crystal & symmetry & case & functional & remark & result \\
\hline
CHCHCO(ads) → C$_2$H$_2$(ads) + CO(ads) on Rh(211) & - & - & r²SCAN+rVV10//rev-vdW-DF2 & not checked against measurements; the slab's lower magnetic state isn't used & reaction energy E$_{rxn}$, non-interacting separate adsorbates -1.07 eV \\
a-SiO$_2$/1L-MoS$_2$ heterostructure & - & model's 41 Si atoms bonded to four O in the amorphous SiO2 in a stack & PBEsol on HSE06+D3(BJ) geometries & atoms' shifts narrowly missed their lab check; one small model of the interface; the frozen core made Si's shifts 12% too large in test molecules & mean initial-state Si 2p binding energy shift relative to the average in the amorphous SiO$_2$ interior -0.01 eV; lowest initial-state contribution to the silicon 2p chemical shift from the mean peak position inside the amorphous SiO$_2$ -0.32 eV; highest initial-state contribution to the silicon 2p binding-energy shift relative to the mean line inside the a-SiO$_2$ 0.30 eV \\
an isolated pair of neutral O and Sr atoms & - & lowest electronic state found, relative to the separate atoms & scalar-relativistic Hartree-Fock & not checked against measurements & interatomic potential at 1 Å 45.50 eV; interatomic potential at 1.1 Å 27.20 eV; interatomic potential at 1.2 Å 16.36 eV; interatomic potential at 1.3 Å 9.737 eV; interatomic potential at 1.4 Å 5.531 eV; interatomic potential at 1.5 Å 2.803 eV \\
Si-N bond breaking by HF(aq) in SiBN modeled as a Si(OH)$_3$-NHBH$_2$ cluster & - & extra explicit waters: 3, etchant: 1 M, mechanism: associative & DLPNO-CCSD(T)/CBS//B3LYP-D4 plus ωB97M-V/SMD solvation & this method missed its lab check; the change with temperature is unreliable; ωB97M-V's Si-N barriers are far below those from measured etch rates & log10 of the pseudo-first-order Eyring rate constant per bond in s⁻¹ at 80 °C and 1 mol/L etchant -0.2 \\
CH$_3$C(CH)CH$_2$/Cu(111) & - & - & RPBE//rev-vdW-DF2 & the same calculation in rev-vdW-DF2 missed its lab check & formation energy relative to CH$_4$(g) and H$_2$(g) 5.69 eV \\
melt-quenched amorphous InGaZnO$_4$ (quench rate 270 K/ps) & - & Ga atom (with a share of the trapped electrons; neighbours O at 1.90, 1.95 and 1.95 Å; nearest metal In at 2.92 Å; 1.5 Å from the defect) at an O vacancy (charge 0; the missing O was bonded to 1 In, 1 Ga and 2 Zn; nearest metals Ga at 1.5 Å, In at 1.9 Å, Zn at 2.2 Å, Zn at 2.5 Å and In at 3.5 Å) & LAK on r²SCAN geometries & such values missed their lab check; a learned potential made the glass & ⁷¹Ga quadrupole coupling constant (C_Q) 13.5 MHz; EFG asymmetry parameter η 0.66 \\
gas-phase ion-pair formation e⁻ + SnEtCl2 → SnEtCl⁺ + Cl⁻ + e⁻ & - & - & CCSD(T)//ωB97X-D3(BJ) & not checked against measurements & thermochemical threshold E$_{th}$(0 K) 7.23 eV \\
the gas-phase reaction SiH3Cl → SiH2 + HCl & - & - & r²SCAN-D4//ωB97M-V & not checked against measurements; the saddle lies below the separated products & enthalpy of activation at 298 K (one step) 289.6 kJ/mol \\
acetone adsorbed on Co(0001), with a full layer of H in fcc hollows & - & coverage 1.19 per nm², intact & r²SCAN+rVV10 & at best metastable, as a reacted form is lower in r2SCAN+rVV10 & minimum nonbonded O(ads)···Co(surf) distance 3.35 angstrom \\
amorphous mixed oxide of indium, gallium and zinc in the atomic proportions 1:3:6 & - & O atom (bonded to 4 Zn; 3.05 Å from the defect) at an O vacancy holding one H (charge +1; as H on metal; the missing O was bonded to 1 In, 1 Ga and 2 Zn; nearest metals Ga at 1.9 Å, Zn at 2.0 Å, Zn at 2.4 Å, In at 2.8 Å and Zn at 3.6 Å) & LAK on r²SCAN geometries & such values missed their lab check; a learned potential made the glass & ¹⁷O C_Q -0.64 MHz \\
bare AlN(10$\bar{1}$0) & - & neutral Be atom on Al's site, surface cell area 1.23 nm² & r²SCAN+rVV10 & a carrier lies partly on the slab's underside; includes a rearrangement of the surface & ⟨d(Be–host)⟩ for Be in atomic layer 2 1.67 angstrom; mean length of the Be atom's bonds to the host (in the fourth atomic layer) 1.72 Å \\
diamond cubic silicon & Fd$\bar{3}$m & complex of substitutional aluminum and substitutional sulfur, charge +1, atom: S with 3 Si at 2.39 Å and 1 Al at 2.49 Å, part of the defect & r²SCAN ΔSCF & such values missed their lab check, which had only other elements; one k-point can split like atoms by about 0.3 eV; less sure, as charge may have moved towards the hole & S 2p core-level shift with respect to S_Si in the 0 charge state 1.02 eV; final-state relaxation contribution to the S 2p BE shift (reference: S on the Si sublattice at charge 0) 0.27 eV \\
monoclinic (P21/c) Hf0.5Zr0.5O2 with Sc on 6.25% of the cation sites and compensating vacancies on 1.56% of the O sites & - & clamped to the polar phase's (001) plane at -1% biaxial strain, in its own lowest orientation, one quasi-random Hf15Zr15Sc2O63 cell & r²SCAN+rVV10 & not checked against measurements & energy relative to the polar orthorhombic Pca2_1 film -29.7 meV per formula unit \\
HCl adsorbed on Si-terminated C54-TiSi2(111) & - & - & detailed balance with unit sticking on optB88-vdW//rev-vdW-DF2 & the same calculation in rev-vdW-DF2 missed its lab check on binding energies & lg(k$_{des}$/s⁻¹) at T = 200 °C 11.5; lg(k$_{des}$/s⁻¹) at T = 300 °C 11.9; lg(k$_{des}$/s⁻¹) at T = 400 °C 12.1 \\
isolated system of one neutral iron atom and one neutral platinum atom & - & lowest state found, referenced to the free atoms & scalar-relativistic MP2 & not checked against measurements; lacks spin-orbit coupling, which matters here; less sure, as one determinant describes the pair poorly & interatomic potential at 1.6 Å 5.794 eV; interatomic potential at 1.8 Å -0.042 eV; interatomic potential at 2 Å -2.018 eV \\
Si vacancy with added 2 H near the interface of Si3N4 on Si(001) & - & depth in Si = 3.8 Å, relative to interface 1 & r2SCAN & one site in one model; includes a wider rearrangement of the stack; not checked against measurements & energy required to remove 2 H as free atoms, with the charge staying at +2 5.90 eV \\
β-Si3N4(0001) with 6.0 NH2 and 6.0 NH per nm² & - & surface N atom (bonded to 2 H and Si, and to Hf of the adsorbate; 0.1 Å above the adsorbate-free surface's top heavy atom; one of 3 alike) beside the adsorbed product of the step Hf-N-H* + Ti(NMe2)4 → Hf-N-Ti(NMe2)3* + HNMe2 (earlier: HfCl4 binds at N-H and loses Cl as HCl, then NH3 replaces the grafted group's Cl with NH2, releasing HCl (three times)), coverage 0.67 per nm² & r²SCAN+rVV10 & the product may have lower forms & bonded N–H distance 1.01 angstrom; bonded N–Si distance 1.74 angstrom; d(N–Hf_ads) 2.64 angstrom \\
a free-standing (101) film of 8 cation layers cut from non-polar orthorhombic (Pbcn) ZrO2 & - & indexed on a 5.0 × 5.6 × 5.2 Å cell, with 2 H2O taken up on each face per 41 Å² cell & LDA on r²SCAN+rVV10 geometries & not checked against measurements & relative energy of the parent bulk polymorph, referenced to bulk monoclinic P21/c 198.1 meV per cation \\
the aqueous conversion of [HfF(OH)(H2O)5]²⁺ (distorted pentagonal bipyramidal, singlet) to [HfF(OH)(H2O)6]²⁺ (dodecahedral, singlet) & - & balanced by liquid water & LC-ωPBE-D3(BJ)/SMD//B3LYP-D4 with no outer waters & not checked against measurements & standard-state Gibbs free energy change (25 °C) 11.3 kJ/mol \\
gas-phase dissociative ionization e⁻ + Si(OEt)3 → Si(OEt)2 + OEt⁺ (rearranged) + 2 e⁻ & - & - & ωB97M-V//ωB97X-D3(BJ) & not checked against measurements & thermochemical threshold E$_{th}$(0 K) 8.87 eV \\
wurtzite gallium nitride & P6$_3$mc & manganese incorporated on the gallium sublattice, charge 0, spin 2, about C3v symmetry, nucleus: N with 3 Ga at 1.92 to 1.96 Å and 1 Mn at 2.00 Å, 2.0 Å from the atom with the most spin, mean of 3 alike & PBEsol on HSE06 geometries & - & isotropic ¹⁴N hfcc 2.59 MHz; ¹⁴N anisotropic hyperfine constant b (A∥ = a + 2b) -0.70 MHz; quadrupolar coupling constant C$_Q$ for nitrogen-14 -1.05 MHz; site spin magnetisation (Voronoi-cell integration) 0.088 electrons \\
monoclinic hafnium oxide & P2$_1$/c & silicon incorporated on the hafnium sublattice, charge +1, spin 1/2, about C1 symmetry, nucleus: O with 1 Si at 1.79 Å and 2 Hf at 2.39 to 2.51 Å, 2.19 Å from the atom with the most spin & PBEsol on HSE06 geometries & - & a$_{iso}$(¹⁷O) -39.0 MHz; axial component of the ¹⁷O hyperfine tensor, (A∥ − A$_{iso}$)/2 -63.1 MHz; ¹⁷O quadrupolar coupling constant C$_Q$ 6.56 MHz; site spin magnetisation (Voronoi-cell integration) 0.406 electrons \\
gas-phase reaction GaH2Et → GaH2 + Et & - & - & CCSD(T)//PBE0-D3(BJ) & not checked against measurements & BDE_298 300.8 kJ/mol \\
aq. HO$_2$⁻ oxidation of Ge(SiH$_3$)$_3$-SiH$_3$ (Ge-Si bond, cluster model for SiGe) & - & with 3 extra water molecules treated explicitly, 1 mol L⁻¹ etchant, oxidation via a multistep mechanism & r²SCAN-D4/SMD//B3LYP-D4 & this method missed its lab check & ΔG(separated reactants → reactant complex) at 25 °C 24.7 kJ/mol; G$_{rel}$ of the first intermediate (uncleaved bond) at 25 °C, referenced to the free reactants 3.8 kJ/mol; Gibbs free energy of the second intermediate (bond cleaved, nothing in its place) relative to the separated reactants at 25 °C 2.5 kJ/mol; Gibbs energy of the third transition state relative to the separated reactants (Ge-O forms and O-O breaks, 25 °C) 7.3 kJ/mol; ΔG of the product complex vs. separated reactants (25 °C) -391.3 kJ/mol \\